At the harmonic phonons (r2SCAN+U, with PBEsol+U's Born charges) level, CuCaO₂ (space group Cmcm) (element: Ca) shows an RMS displacement of Ca along one axis at 0 K (r2SCAN+U) of 0.0471 angstrom and an RMS displacement of Ca along one axis at 298 K (r2SCAN+U) of 0.082 angstrom.